Formula & Symmetry & System & Theory & Remark & Result \\
\hline
monoclinic As4 Mo1 V1 & #8 & point defect Sn(As) (next to 3 As, 2 Mo and 1 V), substituted fraction x = 1/24 & hybrid DFT (HSE06) & - & DOS within ~0.4 eV of EF 0.292 states/eV per atom \\
(001)-oriented monoclinic Mo1 Ta3 surface & #11 & 11.0 Å thick & hybrid DFT (HSE06) & doubtful: it includes the strain energy of another functional's geometry & specific surface energy 3.0 J m⁻² \\
tetragonal Fe1 Hf1 Mn1 Si2 & #119 & - & DFT (PBEsol) & - & a 3.695 angstrom; c-axis lattice parameter 9.935 angstrom; crystal density 8.460 g/cm^3; average nearest-neighbor distance ⟨dNN⟩ 2.391 angstrom; shortest interatomic contact 2.275 angstrom \\
monoclinic Cd2 Hg4 Se3 Te3 & #8 & point defect In(Hg) (next to 2 Se and 2 Te), substituted fraction x = 1/12 & DFT (PBEsol) & doubtful & energy of substitution -0.2 eV \\